At the r2SCAN+rVV10 level, a full inhibitor layer of 1,3-diisopropylimidazol-2-ylidene (bound by IiPr + H* → C9H17N2*) on methylated amorphous SiO$_{2}$ with 2.8 Si-CH$_{3}$/nm² and 1.4 OH/nm² (model of SiOCH) (1.45 nm² cell, 0.7 molecules per nm²) (remark: one more molecule would fit; one patch of a glass that a learned potential made; the slab may have a lower form) shows an average total Bader charge of the largest chemisorbed fragment of a molecule of 0.88 e and a shift in the slab cell's dipole moment on inhibitor coverage, relative to the uninhibited surface (positive end towards vacuum counted as positive) of 0.59 e Å.
According to r2SCAN+rVV10, a full inhibitor layer of pyridine (bound by pyridine + H* → C5H6N*) on amorphous WO3 with 4.1 OH per nm² (a model of tungsten's native oxide) (1.46 nm² cell, 1.4 molecules per nm²) (remark: one more molecule would fit; one patch of a glass that a learned potential made; this layer may not form) has an average total Bader charge of the largest chemisorbed fragment of a molecule of 0.87 e and a shift in the slab cell's dipole moment on inhibitor coverage, relative to the uninhibited surface (positive end towards vacuum counted as positive) of 1.73 e Å.